DFT results

Compound & Space group & System & Functional & Result \\
\hline
In3AlBi4 & P3m1 & - & RPBE & volume 40 Å³/atom \\
Zr4Fe6AlSb & P-3m1, No. 164 & spins ferromagnetic & LAK & density of states within about 0.4 eV of the Fermi level 0.503 states/eV per atom; spin polarisation near the Fermi level 8.87 %; largest spin moment on one atom 2.387 μB \\